Q: What does AM05 give for TiZn3 (P63/mmc)?
A: The density of electronic states g(E) within roughly 0.2 eV on either side of the Fermi level is 0.482 states/eV per atom.

Q: What does DFT-LDA give for YNiAuZn (R3m)?
A: The density of electronic states g(E) within roughly 0.2 eV on either side of the Fermi level is 0.537 states/eV per atom and the mean Fermi velocity ⟨vF⟩ is 5.365 10⁵ m/s.

Q: What does DFT-LDA give for LuZrGe (P4/nmm) (on the lattice of ScZrGe)?
A: The density of electronic states g(E) within roughly 0.2 eV on either side of the Fermi level is 0.753 states/eV per atom.

Q: What does r2SCAN meta-GGA give for CrIr5 (Cmmm, no. 65)?
A: The density of electronic states g(E) within roughly 0.2 eV on either side of the Fermi level is 0.728 states/eV per atom, the spin polarization around the Fermi energy is 22.77 % and the maximum local spin moment is 2.341 Bohr magnetons.

Task: estimate the r2SCAN+rVV10 result for L12 TaRh3 (under uniaxial strain of +1.2% in the [001] direction).
Answer: density of electronic states g(E) within roughly 0.2 eV on either side of the Fermi level 0.486 states/eV per atom, mean Fermi velocity ⟨vF⟩ 5.563 10⁵ m/s, strain energy 2.126 meV atom⁻¹ and uniaxial stress (+ tensile, − compressive) 4.000 GPa

Task: estimate the r2SCAN meta-GGA result for CoNi2Cu (P4/mmm, no. 123).
Answer: density of electronic states g(E) within roughly 0.2 eV on either side of the Fermi level 0.711 states/eV per atom, mean Fermi velocity ⟨vF⟩ 3.994 10⁵ m/s, spin polarization around the Fermi energy -61.12 % and maximum local spin moment 2.006 Bohr magnetons

Q: What does r2SCAN meta-GGA give for MgNbIrNi (F-43m, no. 216)?
A: The density of electronic states g(E) within roughly 0.2 eV on either side of the Fermi level is 0.741 states/eV per atom, the mean Fermi velocity ⟨vF⟩ is 3.462 10⁵ m/s, the intraband plasma frequency ωp (isotropic average) is 4.209 eV and the (ρλ)_avg over directions is 10.80 10⁻¹⁶ Ω m².

Q: What does r2SCAN meta-GGA give for CoPt (R-3m, no. 166)?
A: The density of electronic states g(E) within roughly 0.2 eV on either side of the Fermi level is 0.848 states/eV per atom, the mean Fermi velocity ⟨vF⟩ is 4.234 10⁵ m/s, the spin polarization around the Fermi energy is -57.60 % and the maximum local spin moment is 2.082 Bohr magnetons.
When CoPt (CuAuI type, P4/mmm) is measured, the ordered moment is 1.6 μB (for Co, ordered).

Q: What does HSE06 hybrid DFT give for LaGaSi2 (P-3m1, no. 164)?
A: The density of electronic states g(E) within roughly 0.2 eV on either side of the Fermi level is 0.334 states/eV per atom.

Q: What does GGA-PBEsol give for ScPtPdIn (F-43m, no. 216) (-1.2% biaxial strain parallel to (111))?
A: The density of electronic states g(E) within roughly 0.2 eV on either side of the Fermi level is 0.468 states/eV per atom, the mean Fermi velocity ⟨vF⟩ is 6.642 10⁵ m/s, the strain energy is 4.258 meV atom⁻¹ and the average in-plane stress (tensile positive) is -3.375 GPa.

Task: estimate the rSCAN result for Nb2TaMo (Fm-3m, no. 225).
Answer: density of electronic states g(E) within roughly 0.2 eV on either side of the Fermi level 1.068 states/eV per atom and mean Fermi velocity ⟨vF⟩ 6.006 10⁵ m/s

Q: What does PBEsol+SOC give for Rh2GaGe (Fm-3m) (on the lattice of Co2GaGe)?
A: The density of electronic states g(E) within roughly 0.2 eV on either side of the Fermi level is 0.817 states/eV per atom.

Q: What does SOGGA11 give for SrScZn4 (Pmmm) (on the lattice of CaScZn4)?
A: The density of electronic states g(E) within roughly 0.2 eV on either side of the Fermi level is 0.659 states/eV per atom.

Q: What does GGA-PBEsol give for Ta3AlC (Cmcm, no. 63)?
A: The density of electronic states g(E) within roughly 0.2 eV on either side of the Fermi level is 0.370 states/eV per atom, the Voigt–Reuss–Hill shear modulus is 103.3 GPa, the modulus of elasticity (Hill average) is 267.5 GPa, the isotropic Poisson ratio (VRH) is 0.295, the longitudinal sound speed in the polycrystalline material is 5.179 km/s and the vt (polycrystal) is 2.793 km/s.

Task: estimate the HSE06 hybrid DFT result for ZrTe (P-6m2, no. 187).
Answer: density of electronic states g(E) within roughly 0.2 eV on either side of the Fermi level 0.093 states/eV per atom

Q: What does r2SCAN+SOC give for Ti4C5 (I4/m, no. 87) (cell parameters taken from Ti4N5)?
A: The density of electronic states g(E) within roughly 0.2 eV on either side of the Fermi level is 0.344 states/eV per atom.